| compound | symmetry | system | functional | remark | density of states within about 0.4 eV of the Fermi level [states/eV per atom] |
|---|---|---|---|---|---|
| La2Ru3CoGa4 | C222 | Ir substituting for Ru (site 2 of 3), 1 in 9 | HSE12s | doubtful: the average over energy may be far from the value at the Fermi level itself, and can even change the other way | 0.335 |
| B8 AlP | - | B-for-Al substitution, 1 of 18 replaced | DFT-HSE06 | - | 0.115 |
| Y2IrIn | P4/mmm | neutral In vacancy, 32-atom cell | DFT-PBEsol | - | 0.589 |
| Sr$_{2}$PtPd$_{3}$Si$_{4}$ | #21 | - | DFT-r2SCAN | - | 0.448 |
| Nb$_{2}$Ti$_{3}$C$_{5}$ | #166 | N-for-C substitution (site 2 of 3), 1 of 20 replaced | SOGGA11 | - | 0.303 |
| La$_{2}$PtAuZn$_{4}$ | #38 | Cu-for-Pt substitution, 1 of 4 replaced | DFT-PBEsol | - | 0.570 |
| IrAl$_{3}$ | #194 | In-for-Ir substitution, doped with 25% indium | TM | - | 0.228 |
| Zr$_{2}$GaC | #166 | Cd-for-Ga substitution, doped with 25% cadmium | DFT-PBEsol | - | 0.430 |